DFT results

Within PBE+D3(BJ), W₂Mo₂SSe₇ (space group Cm, monoclinic) (remark: doubtful) is found to have a mean electron mass of 0.50 m_e.
BaCuSF (space group P4/nmm, tetragonal) was studied in WC, where its mean electron mass equals 0.50 m_e.
Within PBEsol, B₂AlP₃ (space group Imm2, orthorhombic) (remark: doubtful: the gap is so narrow that the bands may be inverted) is found to have a mean electron mass of 0.33 m_e.
Within GLLB-SC, Li₂CdSiSe₄ (space group I-4, tetragonal) ((001) biaxial strain, ε = +2.4%) is found to have a mean electron mass of 0.29 m_e.
Within GFN1-xTB (tight binding), W2SSe3 (space group P3m1) (-2.4% biaxial strain in the (0001) plane) (remark: doubtful: it relaxed to a cell whose proportions differ from the given one's by over 8%) is found to have a mean electron mass of 0.48 m_e.
Within PBEsol, Pb₂MgSe₂Te (space group P-3m1, trigonal) (uniaxial [0001] strain of +2.4%) (remark: doubtful: the gap is so narrow that the bands may be inverted) is found to have a mean electron mass of 0.21 m_e.
Cd₃Bi₂S₂Cl₈ (space group C2/m, monoclinic) was studied in PBE+D3, where its mean electron mass equals 0.81 m_e.
Within PBE, a free-standing 2D crystal of SnSSe is found to have a mean electron mass of 0.35 m_e.
Within r2SCAN, spinel CoRh₂O₄ is found to have a mean electron mass of 0.55 m_e.
SnSi₅Ge₆ (space group C2, monoclinic) (uniaxial [010] strain of +3%) was studied in PBEsol (remark: doubtful: the gap is so narrow that the bands may be inverted), where its mean electron mass equals 0.26 m_e.
Within r2SCAN, Hf2ZrSiO8 (space group I-4m2) is found to have a mean electron mass of 0.62 m_e.
Within r2SCAN, SnPbSi₂O₈ (space group Imm2, orthorhombic) is found to have a mean electron mass of 0.26 m_e.